Simulation summary

Within LDA, a GaVC₂(11-20) slab (P6₃mc, #186) (film 4.9 angstroms in thickness) is found to have an electron affinity χ of 4.44 eV.
A K atom occupying a Cs lattice site in tetragonal Os$_2$CsO$_6$ (No. 141) (1 in 4) was studied in PBEsol, where its substitutional energy equals 0.36 eV.